At the r²SCAN level, Cs2CdSeSO6 in R-3m (R-3m order with 100% unlike pairs) shows a relative energy vs. R3m ordering of 2.091 meV per atom.
According to PBEsol, Sr3ReH7 in P63/mmc, No. 194 has a theoretical minimum direct band gap of 0.907 eV.